First-principles data

C (Fmmm), sheet, 2 layers | rVV10 | lowest optical phonon at the zone centre (negative if imaginary): -29.13 cm⁻¹
InGaS3 (No. 155) | PET-MAD-S 1.6 (machine-learned potential) | lowest optical phonon at the zone centre (negative if imaginary): 64.45 cm⁻¹
Ti4HgPbC2 (No. 187) | PET-OMAD-S (machine-learned potential) | lowest optical phonon at the zone centre (negative if imaginary): 43.54 cm⁻¹
PdNi4 (C2/m) | EAM (force field) | lowest optical phonon at the zone centre (negative if imaginary): 121.2 cm⁻¹
Mg2CdZnO4 (No. 156) | MACE-MPA-0 (machine-learned potential) | lowest optical phonon at the zone centre (negative if imaginary): 53.52 cm⁻¹
LaErO3 (No. 156) | MACE-MPA-0 (machine-learned potential) | lowest optical phonon at the zone centre (negative if imaginary): 89.00 cm⁻¹
ordered HgS0.5Se0.5 (No. 156) | PET-OMAD-S (machine-learned potential) | lowest optical phonon at the zone centre (negative if imaginary): 20.20 cm⁻¹
ScTaPd2Sn2 (No. 160) | DFT (PBE) | lowest optical phonon at the zone centre (negative if imaginary): 81.00 cm⁻¹